Calculated properties

## amorphous InGaZnO4 with a low mass density of 5.24 g cm⁻³, O atom (bonded to 1 Ga and 2 Zn; to 1 In, 1 Ga and 2 Zn without the defect; 3.18 Å from the defect) at an O vacancy (charge +2; the missing O was bonded to 2 In and 2 Zn; nearest metals In at 2.4 Å, Zn at 2.4 Å, Zn at 2.5 Å, In at 2.7 Å and Ga at 3.4 Å)
HSE06 on r2SCAN geometries results
remark: such values missed their lab check; a learned potential made the glass
¹⁷O quadrupole coupling C_Q (eQV_zz/h): 4.83 MHz

## amorphous SiO2 with 4.1 OH per nm², reaction O-H* + HfI4 → O-HfI3* + HI at a full inhibitor layer of trimethoxy(propyl)silane (bound by Si(nPr)(OMe)3 + H* → SiC5H13O2* + CH4O; 2.8 per nm²), 1.45 nm² cell
r2SCAN+rVV10 results
remark: one patch of a glass that a learned potential made; the slab has a lower form
length of the reacting H–I bond in the transition-state structure: 1.63 Å
length of the reacting Hf–O bond in the transition-state structure: 2.04 Å
length of the reacting O–H bond in the transition-state structure: 1.92 Å
length of the reacting Hf–I bond in the transition-state structure: 4.27 Å